First-principles data

W in an interstitial position (W_i) in CaF2 (calcium difluoride) (Fm-3m) was studied in r²SCAN (remark: the guest may have taken a host atom's site), where its shortest W–F separation, defect charge +5 equals 1.92 angstrom. Within DD-RSH-CAM, W on the Al site (W_Al) in alpha-aluminium trifluoride (R-3c) is found to have a shortest W–F separation, defect charge 0 of 1.99 angstrom, a W displacement from the ideal lattice site, charge state 0 of 0.01 angstrom, a shortest W–F separation, defect charge -2 of 1.97 angstrom, a W displacement from the ideal lattice site, charge state -2 of 0.83 angstrom, a shortest W–F separation, defect charge -4 of 2.03 angstrom and a W displacement from the ideal lattice site, charge state -4 of 0.37 angstrom.